| crystal | space group | case | theory | remark | result |
|---|---|---|---|---|---|
| OH⁻-mediated Si–O bond scission in the SiO2 model cluster Si(OH)3-OSi(OH)3 in water | - | associative pathway, 4 additional explicit waters, etchant concentration 1 mol/L | ωB97M-V/C-PCM//B3LYP-D4 | this method missed its lab check | Gibbs energy of the reactant complex relative to the separated reactants (25 °C) -42.8 kJ/mol; Gibbs energy of the first transition state relative to the separated reactants (Si-O forms and 2 H transfers, 25 °C) 19.9 kJ/mol; Gibbs energy of the intermediate relative to the separated reactants (adduct, 25 °C) -5.1 kJ/mol; Gibbs energy of the second transition state relative to the separated reactants (Si-O breaks, 25 °C) 16.8 kJ/mol; Gibbs energy of the product complex relative to the separated reactants (25 °C) -18.2 kJ/mol |
| substitutional Si at the Al site of the Σ5 (210)[001] symmetric tilt grain boundary in CsCl-type NiAl | - | solute replacing Al at 2.1 Å from the GB plane, coverage of 1 atom per 0.73 nm² | r2SCAN | not checked against measurements | segregation energy from a substitutional site in bulk NiAl (negative if bound) -0.28 eV |
| bare TiN(100) | - | reaction Hf(NMe2)4 → C8H23HfN4* + H* (by C-H scission, on the surface's metal atoms; Hf(NMe2)4 = tetrakis(dimethylamido)hafnium) at a full inhibitor layer of butylphosphonic acid (bound by BuPO3H2 → PC4H10O3* + ½ H2; 5.6 per nm²), less one molecule per cell,, 1.78 nm² cell | optB88-vdW//r2SCAN+rVV10 | not checked against measurements; from a constrained structure, not a true saddle | transition-state energy (relative to the separated reactants) 2.99 eV; activation barrier (from the adsorbed state) 3.80 eV; shift of the transition-state energy by the inhibitor (inhibited less uninhibited surface, each at its best site) 4.76 eV |
| platinum (Pt) | Fm-3m | one boron atom captured by a single vacancy, B coordinated by 5 Pt | r2SCAN+rVV10 on rescaled r2SCAN geometries | not checked against measurements; run without spin, though r2SCAN would give the crystal moments | binding energy of interstitial B to the vacancy (positive if they attract, without zero-point energy) 0.24 eV; binding energy of interstitial B to the vacancy (positive if they attract, with zero-point energy from r2SCAN) 0.25 eV |
| low-density non-crystalline InGaZnO4 (mass density 4.75 g/cm³) | - | O atom (bonded to 2 In, 1 Ga and 1 Zn; 3.37 Å from the defect) at an O vacancy holding one H (charge +1; as H on metal; the missing O was bonded to 2 In and 1 Ga; nearest metals Ga at 1.9 Å, In at 2.4 Å, In at 2.9 Å, Zn at 3.3 Å and Zn at 4.0 Å) | HSE06 on r2SCAN geometries | such values missed their lab check; a learned potential made the glass; the sign means little, as η is near 1 | quadrupole coupling C_Q of ¹⁷O 0.84 MHz |
| the reaction CH3C(O)CHCCHC* → CH2C(O)CHCCHC* + H* on Ru(0001) | - | - | rev-vdW-DF2 | this method missed its lab check | activation barrier from the adsorbed reactant 0.42 eV |
| Cl-covered AlN(10-10) at a coverage of 13.0 Cl atoms/nm², starting from the clean surface | - | reaction 1/2 Cl2(g) → Cl(surface), 0.93 nm^2 surface supercell | HSE06//r2SCAN+rVV10 | not checked against measurements; a rebuilt layer, which a real surface needn't reach | mean reaction energy (from zero up to this coverage) -1.07 eV; mean reaction energy (from 8.6 per nm² up to this coverage) -0.41 eV |
| tetragonal polymorph of HfO2 (P42/nmc) | - | -1% biaxial strain relative to the polar phase's (001) plane, lowest-energy orientation for this phase | r2SCAN+rVV10 | not checked against measurements | mean optical permittivity 4.77 |
| gas-phase protolytic ligand exchange between IrF6 and HN(CH3)2 forming Ir(N(CH3)2)F5 and HF | - | - | r2SCAN-D4//ωB97X-D3(BJ) | the same calculation in ωB97M-V missed its lab check on activation energies; spin-contaminated; strong spin-orbit coupling is left out | activation enthalpy at 298 K (from separated reactants, doublet path) 42.9 kJ/mol |
| wurtzite AlN doped with Zr (6.25% of cation sites), charge-compensated by cation vacancies (2.08% of cation sites) | - | film orientation (0001), 0% biaxial strain, Al44Zr3N48 simulation cell, one quasi-random structure | r2SCAN+rVV10 | - | density 3.467 g/cm³; effective polar phonon frequency (perpendicular to c) 653 cm-1; effective polar phonon frequency (along c) 521 cm-1 |
| Cu4KAs2 | R-3m | relaxed using the r2SCAN functional | LAK | - | mean Fermi velocity 6.97 ×10⁵ m/s |
| gas-phase reaction MoCl5(py) → MoCl5 + pyridine | - | py: pyridine | a collision-limit estimate on CCSD(T)//PBE0-D3(BJ) | not checked against measurements | log10 of an upper bound on the high-pressure rate constant in s⁻¹ (200 °C) 6.2; log10 of an upper bound on the high-pressure rate constant in s⁻¹ (300 °C) 8.4; log10 of an upper bound on the high-pressure rate constant in s⁻¹ (400 °C) 9.9 |